{"compound": "alpha-quartz SiO2", "system": "Ga_Si–Zr_Si, M_tot = 2 μ_B at q = +1, M_tot = 1 μ_B at q = 0, metastable state at q = 0", "method": "DFT-r2SCAN", "remark": "it has rearranged away from the named sites; the same atoms are lower as another defect; one vibration describes it poorly; one charge would lose its carrier to a band; from an extrapolated curve; such values missed their lab check", "Huang-Rhys parameter for charge state +1, from the relaxed geometry of charge state 0": 47}